At the DFT-r2SCAN level, Sr2Rh3Ir2B4 [Fmmm] shows an intensity reflection coefficient at 450 nm of 43 %, an intensity reflection coefficient at 550 nm of 48 %, an intensity reflection coefficient at 633 nm of 51 % and an intensity reflection coefficient at 650 nm of 51 %.